Simulation summary

- melilite-type Sr2MgGe2O7, +1% strain along [001], no Poisson relaxation: r²SCAN ΔE vs. the undeformed cell 0.457 meV atom⁻¹, uniaxial normal stress (compression negative) 1.360 GPa
- LaAlTa2S8 [Cm], -2% biaxial strain in the (001) plane: PBE lattice constant a 17.96 Å, lattice parameter b 4.687 Å, unit-cell edge length c 6.794 Å, calculated density 4.592 g/cc, ⟨dNN⟩ 2.334 Å, min. La–1NN distance 2.844 Å
- SnSi3CGe3 [Cm], +1% [100] uniaxial strain: GFN1-xTB (tight binding) V/N 20.2 Å3/atom
- Ga2NP [P3m1], +2.4% uniaxial strain along [0001]: PBEsol frequency of the lowest Γ-point optical mode (negative values denote imaginary frequencies) 93.42 cm⁻¹
- Mg5Zn2S7 [Immm]: SevenNet-l3i5 (machine-learned potential) frequency of the lowest Γ-point optical mode (negative values denote imaginary frequencies) -69.29 cm⁻¹
- Ga5PAs4 [R3m]: PBE+D3(BJ) mh* (harmonic average over directions) 0.098 mₑ
- Hg5S3Se2 [R-3m]: PBEsol calculated density 9.759 g/cc, ⟨dNN⟩ 2.758 Å, lattice constant a 3.916 Å, unit-cell edge length c 48.32 Å, mean Hg-site bond distance (CN = 6) 2.777 Å
- Li2ScInI6 [Fm-3m]: PET-OMat-S (machine-learned potential) frequency of the lowest Γ-point optical mode (negative values denote imaginary frequencies) -134.3 cm⁻¹